Compound & Symmetry & Case & Functional & Remark & Result & experiment \\
\hline
SrSe2F10 & C2/c & - & r2SCAN+rVV10 & - & layer thickness d (between outermost atomic centres) 6.41 angstrom; stacking period per layer in the parent crystal 7.70 angstrom; min. interlayer contact length 2.77 angstrom & - \\
Ti$_{2}$MnCoRh$_{2}$Ga$_{2}$ & P-4m2, No. 115 & (100) surface plane, terminated by TiCoRhGa over TiMnRhGa & r²SCAN & - & E$_{vac}$ − E$_{F}$ 4.4 eV & - \\
FeCr$_{2}$Se$_{4}$ & C2/m, No. 12 & (110) surface plane, terminated by half a layer of Fe over Se & r²SCAN & - & surface relaxation Δz of the outer Fe atoms (relative to the slab center, outward positive) -1.58 angstrom & - \\
LiCuCO3 & P21/c & - & r²SCAN & - & shortest C–O bond length 1.27 angstrom; shortest Cu–O bond length 1.91 angstrom; shortest Li–O bond length 1.92 angstrom & - \\
Cu$_{3}$MgFe$_{2}$O$_{8}$ & R-3m, No. 166 & (11-20) surface plane, terminated by half a layer of Cu$_{2}$O$_{4}$ over CuMgFe$_{2}$O$_{4}$ & r²SCAN & - & E$_{vac}$ − E$_{F}$ 5.4 eV & - \\
alpha-AlF$_{3}$ & - & Al monovacancy & HSE06 & further charges may be stable & spectral width of the emission at T = 300 K (e⁻ capture, initial q = -2) 1.07 eV & - \\
rock-salt KBr & - & neutral Br monovacancy, q=0, unpaired electrons: 1 & r²SCAN & this method missed its lab check & E$_{f}$ (μ = 1/2 E(Br$_{2}$), free molecule) 4.54 eV & - \\
novgorodovaite (Ca$_{2}$(C$_{2}$O$_{4}$)Cl$_{2}$·2H$_{2}$O) & - & substitutional N impurity at the O site, site 8j at 0.11 0.32 0.99 & r2SCAN with HSE06 band edges & - & 0–0 transition energy for hole capture starting from charge state -1 3.21 eV; lattice relaxation energy for hole capture by the -1 charge state 1.05 eV; mean phonon energy E$_{ph}$ for capture of a hole by the -1 charge state 90 meV; Huang–Rhys factor S (lower bound, hole capture, q = -1) 11.7; ΔE$_{b}$ (classical, nonradiative hole capture, q = -1) 1.10 eV; E$_{em}$ (radiative h⁺ capture, initial charge -1) 2.16 eV & - \\
Th3P4-type Zr$_{3}$N$_{4}$ & - & substitutional Cr impurity at the Zr site & r2SCAN with HSE06 band edges & - & spectral width of the emission at T = 300 K (e⁻ capture, initial q = 0) 0.43 eV & - \\
stannite-type Cu$_{2}$MnSnS$_{4}$ & - & - & r²SCAN & - & V/N 20 Å^3/atom & - \\
rhombohedral SbI3 & R-3 & (10-14) surface, ending in half a plane of I over SbI2, from the bulk band edges & HSE06 & - & electron affinity (EA) 3.8 eV & - \\
Bi2Cu2O2TeS & P4mm & (102) surface, ending in O over Cu and Te, from the bulk band edges & r²SCAN & - & electron affinity (EA) 4.1 eV & - \\
m-HfO$_{2}$ & - & complex of a F interstitial defect and a substitutional Zr impurity at the Hf site & HSE06 & Zr_Hf–F_i can rearrange into a lower defect; F_i can rearrange into a lower defect & pairing energy for (Zr$_{Hf}$–F$_{i}$)$^{-1}$ formed from Zr$_{Hf}^{0}$ + F$_{i}^{-1}$ (positive means attraction) 0.06 eV & - \\
La3MgBi5 & P63/mcm & (10-10) surface, ending in La over Bi & r2SCAN+rVV10 & - & E$_{vac}$ − E$_{F}$ 3.9 eV & - \\
Ti3VC4 & Cmmm & - & r²SCAN & - & formation energy -0.9 eV/atom & - \\
anorpiment (As$_{2}$S$_{3}$) & - & As–S antisite pair, charge: 0 & r2SCAN+rVV10 & - & defect formation energy E$_{form}$ of a closely spaced antisite pair 1.48 eV & - \\
AgScP$_{2}$Se$_{6}$ & P-31c, No. 163 & substitutional Br impurity at the Se site & r2SCAN+rVV10 with HSE06 band edges & - & ZPL of the conduction-band-to-defect transition (initial charge state 0) 1.41 eV; reorganisation energy λ for electron capture by a centre of charge 0 0.77 eV; average phonon energy for electron capture in charge state 0 20 meV; lower bound to the Huang-Rhys S factor for electron capture at a centre in charge state 0 39.1; classical barrier for nonradiative electron capture in the 0 charge state 0.14 eV; emission peak energy for radiative electron capture in charge state 0 0.65 eV & - \\
Na$_{2}$CdCl$_{4}$ & Pbam, No. 55 & (110) surface plane, terminated by Na over Cl, from the bulk band edges & HSE06 & - & electron affinity (EA) 2.5 eV & - \\
Ti$_{3}$GaC$_{2}$ & P6$_{3}$/mmc, No. 194 & neutral Ti monovacancy, site 4f at 1/3 2/3 0.13, Ti-rich & r²SCAN & - & E$_{form}$ 5.8 eV & - \\
CrVO4-type InPO$_{4}$ & - & substitutional S impurity at the O site, site 8g at 0.24 0.47 0.25 & r2SCAN with HSE06 band edges & - & spectral width of the emission at T = 300 K (e⁻ capture, initial q = +1) 0.66 eV & - \\
rhombohedral Bi & - & (01-12) surface plane, terminated by Bi over Bi & r2SCAN+rVV10 & - & surface energy 0.4 J m⁻² & Bi (phase not stated): mean surface energy 0.501 J/m² (509 to 518 K) \\
trirutile LiNbWO$_{6}$ & - & (001) surface plane, terminated by Li over 2 O & r²SCAN & - & mean of the two principal surface stresses (tension positive) 0.7 N/m & - \\
PtP$_{2}$O$_{6}$F$_{2}$ & P-3, No. 147 & (01-13) surface plane, terminated by F over half a layer of O, P, O, O, F, Pt and O & r2SCAN+rVV10 & - & energy of the lowest unoccupied surface state below the CBM 0.28 eV; mean of the two principal surface stresses (tension positive) 0.3 N/m & - \\
RuAsSe & P2$_{1}$, No. 4 & substitutional N impurity at the Se site, site 2a at 0.16 0.37 0.57, in the growth that favours it most & r2SCAN with HSE06 band edges & further charges may be stable & defect formation energy of the -1 charge state for E$_{F}$ at the valence band edge 4.01 eV & - \\